{"compound": "stishovite (O2Si)", "space_group": "No. 136", "system": "point defect C(Si), 1 in 16", "method": "hybrid DFT (HSE06)", "unit cell dimension a [Å]": 4.219, "lattice parameter c [Å]": 2.651, "avg. dopant–NN distance (6 neighbors) [Å]": 1.892, "change in cell volume per atom [%]": 1.444}